Compound & Space group & System & Functional & Remark & Result \\
\hline
CaAg$_2$GaGe & I4mm, no. 107 & - & DFT (PBEsol) & without LO-TO splitting & highest-frequency Γ mode without LO–TO splitting 236 1/cm \\
Pt$_7$Ga & Fm$\bar{3}$m, no. 225 & lattice fixed to that of Rh$_7$Ga & r2SCAN+SOC & doubtful & DOS near E$_F$ (about ±0.2 eV) 0.917 states/eV per atom \\
AlBP2 & R3m & +2% uniaxial strain along [0001] & r2SCAN meta-GGA & - & strain energy per atom 5.222 meV per atom; longitudinal stress in uniaxial tension (+) or compression (−) 5.290 GPa \\
ScAlB$_4$ & P6/mmm, no. 191 & superlattice with a 2 + 2 repeat & DFT (PBEsol) & - & basal-plane ρ$_e$-ph at 300 K 7.944 micro-ohm cm; phonon-induced electrical resistivity in the c direction at 300 K 10.27 micro-ohm cm; electron-phonon interaction constant lambda 0.271; electronic MFP λ$_e$ (T = 300 K) 17.22 nm \\
Pt$_2$CdGa & P4/mmm, no. 123 & - & r2SCAN meta-GGA & - & mean atomic volume 15.9 Å³/atom \\
Ni$_3$InSnSe$_2$ & R$\bar{3}$m, no. 166 & - & DFT (PBEsol) & - & a 5.367 Å; c-axis length 13.91 Å; volumetric mass density 8.145 g cm⁻³; average nearest-neighbor distance 2.411 Å \\
K$_2$SiCl$_6$ & Fm$\bar{3}$m, no. 225 & - & MS2 & - & mean atomic volume 25.3 Å³/atom \\
CsAuSe3 & C2/c & - & r2SCAN meta-GGA & - & static k value 9.1 \\
PbGeSeTe & R3m, no. 160 & - & DFT (PBEsol) & - & m$_e$* 0.15 m0 \\
SnSTe & P6$_3$mc, no. 186 & - & DFT-LDA & doubtful: it relaxed to a cell whose proportions differ from the given one's by over 8% & mean atomic volume 25.0 Å³/atom \\
Ti2InB6 & R-3m & - & DFT (PBEsol) & - & mean atomic volume 9.2 Å³/atom \\
CaCu$_2$Zn$_2$B & P4/mmm, no. 123 & lattice fixed to that of CaRu$_2$Zn$_2$B & OFR2 & - & DOS near E$_F$ (about ±0.2 eV) 0.264 states/eV per atom \\